Simulation summary

NiAs-type NiTe (P63/mmc) | DFT-PBE | density of states within about 0.2 eV of the Fermi level 0.635 states/eV per atom
zinc(II) sulfide (Cm, #8), P_S (site 1 of 5), 1 in every 15 substituted | TPSS (remark: doubtful: it includes the strain energy of another functional's geometry) | substitution energy 2.38 eV
Bi6TeS5Se3, sheet | PET-OMat-S (machine-learned potential) | formation energy -0.36 eV per atom
InSbSe3 (R3m), sheet, 1 layer | MACE-MPA-0+D3(BJ) (machine-learned potential) | cleavage energy 0.37 J/m²
alpha-silicon nitride, C_N (site 1 of 4), 1 in every 16 substituted | DFT-PBE | lattice constant a 7.857 Å | lattice constant c 5.696 Å | mean distance from the doped site to its 3 nearest neighbours 1.828 Å | change in volume per atom 1.441 %
Hf2ZrTiO8 (P-4m2, #115), P_O (next to 2 Hf and 1 Ti), 1 in every 16 substituted | HSEsol | calculated widest gap near the Fermi level 0.338 eV | calculated gap between filled and empty levels 0.000 eV
rock salt yttrium bismuthide (Fm-3m, #225), (001) face, thickness t = 18.7 Å | DFT-PBEsol | mean distance to the nearest neighbour 3.087 Å | distance between the film's outermost nuclei 15.90 Å | shortest distance between two atoms 3.023 Å
Pt5Cu3Al2 (C2/m, #12), Pb_Pt (next to 6 Cu and 6 Pt), 1 in every 15 substituted | DFT-PBEsol | density of states within about 0.4 eV of the Fermi level 0.488 states/eV per atom
TaGa3 (I4/mmm), Ge substituting for Ga (site 1 of 2), 1 in 27 | DFT-PBEsol | lattice constant a 3.794 Å | lattice constant c 8.669 Å | mean distance from the doped site to its 12 nearest neighbours 2.818 Å | change in volume per atom 0.250 %
Pb5Se4Te (R-3m, #166) | DFT-PBEsol | elastic constant C33 73.74 GPa | elastic constant C44 47.50 GPa | Poisson's ratio (Hill average) 0.260 | longitudinal speed of sound in a polycrystal 3.301 km/s | transverse speed of sound in a polycrystal 1.879 km/s | elastic Debye temperature 201.6 K
Al2PSb (P-4m2, #115), neutral Al_Sb, 32-atom host supercell | hybrid DFT (HSE06) (remark: doubtful: the moment doesn't fit the electron count, so bands are partly filled on this k-mesh) | calculated gap between filled and empty levels 0.000 eV | net spin moment of the cell 1 μB | largest spin moment on one atom 0.088 μB
Ga3AlP3As (Cm, #8), (010) face, thickness t = 9.8 Å | DFT-PBE | mean distance to the nearest neighbour 2.375 Å | distance between the film's outermost nuclei 8.521 Å | shortest distance between two atoms 2.333 Å